r2SCAN+rVV10 gives Y5NiAu4 (P4/mmm) a N(E) within ~0.2 eV of EF of 0.590 states/eV per atom.

HSE predicts that the (10-10) surface of La3AuGa3Ge2 (P-62m) (18.9 Å film) has a N(E) within ~0.2 eV of EF of 0.349 states/eV per atom.

r²SCAN gives Sr2IrAuIn4 intermetallic (Amm2) a N(E) within ~0.2 eV of EF of 0.477 states/eV per atom.

GGA-PBEsol gives a (110)-oriented surface of ZrInSn2 intermetallic (P4/mmm) (8.2 Å slab) (remark: doubtful) a N(E) within ~0.2 eV of EF of 0.651 states/eV per atom.

HSE gives a (001)-oriented surface of TaNb2W8 intermetallic (C2/m) (6.9 Å slab) a N(E) within ~0.2 eV of EF of 0.683 states/eV per atom.

r²SCAN gives the (100) surface of Hf2Ga5 (P4/mbm) (4.7 Å film) a N(E) within ~0.2 eV of EF of 0.903 states/eV per atom.

GGA-PBEsol predicts that a (010)-oriented surface of lanthanum rhodium germanide (LaRhGe) (C2/m) (8.8 Å slab) has a N(E) within ~0.2 eV of EF of 0.758 states/eV per atom.

r²SCAN gives a thin (100)-oriented layer of calcium magnesium antimonide (CaMgSb2) (approximately 9 Å in thickness, {100}-oriented in the parent tetragonal frame, lithium in place of the outermost magnesium) a N(E) within ~0.2 eV of EF of 0.406 states/eV per atom.

HSE predicts that a (110)-oriented surface of V4MoPt5 intermetallic (P4/mmm) (3.8 Å slab) has a N(E) within ~0.2 eV of EF of 0.813 states/eV per atom.

optB86b-vdW gives a (111)-oriented surface of L12 Pt3Zr (9.2 Å slab) (remark: doubtful) a N(E) within ~0.2 eV of EF of 0.511 states/eV per atom.

r2SCAN+SOC gives a (10-10)-oriented surface of hafnium gallium nitride (Hf2GaN) (P6_3/mmc) (8.3 Å slab) a N(E) within ~0.2 eV of EF of 0.478 states/eV per atom.

HSE predicts that a (110)-oriented surface of Nb2Mo3 intermetallic (P4/mmm) (9.0 Å slab) has a N(E) within ~0.2 eV of EF of 0.569 states/eV per atom.

r²SCAN predicts that a (110)-oriented surface of NbPdGa intermetallic (I4mm) (6.1 Å slab) has a N(E) within ~0.2 eV of EF of 0.521 states/eV per atom.

GGA-PBEsol gives the (11-20) surface of BaGaAl (P-6m2) (4.4 Å film) (remark: doubtful) a N(E) within ~0.2 eV of EF of 0.545 states/eV per atom.

HSE12s gives a sheet of Zr3NbS8 (R-3m) (2 layers) a N(E) within ~0.2 eV of EF of 0.379 states/eV per atom.

r²SCAN gives Ti5WGe2Si2 (Cmmm) a N(E) within ~0.2 eV of EF of 0.724 states/eV per atom.

HSE06+D3(BJ) gives a freestanding sheet of titanium telluride (TiTe2) (R-3m) (1 layer thick) a N(E) within ~0.2 eV of EF of 0.312 states/eV per atom.

vdW-DF-cx gives a (010)-oriented surface of tantalum tungsten silicide (TaWSi) (Ima2) (9.0 Å slab) a N(E) within ~0.2 eV of EF of 0.863 states/eV per atom.

GGA-PBEsol predicts that MgAu7Al2 intermetallic (I4/mmm) has a N(E) within ~0.2 eV of EF of 0.288 states/eV per atom.

GGA-PBEsol gives a (001)-oriented surface of Pt5PdCu6 intermetallic (P2/m) (19.5 Å slab) a N(E) within ~0.2 eV of EF of 1.009 states/eV per atom.

optB86b-vdW predicts that a (101)-oriented surface of La2Cu2Ga intermetallic (P4/mbm) (7.0 Å slab) has a N(E) within ~0.2 eV of EF of 0.827 states/eV per atom.

LDA predicts that a (110)-oriented surface of CrMn2Co intermetallic (P4/mmm) (8.1 Å slab) (remark: doubtful) has a N(E) within ~0.2 eV of EF of 1.098 states/eV per atom, a spin polarization near the Fermi level of 1.58 % and a highest spin moment of any atom of 2.528 μ_B.

HSE predicts that a (100)-oriented surface of bismuth copper oxide (Bi2CuO4) (I4/mmm) (9.8 Å slab) has a N(E) within ~0.2 eV of EF of 0.114 states/eV per atom.

HSE06+D3(BJ) gives a freestanding sheet of niobium iron selenide (NbFeSe2) (P2_1/c) (1 layer thick) a N(E) within ~0.2 eV of EF of 0.079 states/eV per atom, a spin polarization near the Fermi level of 4.45 % and a highest spin moment of any atom of 2.906 μ_B.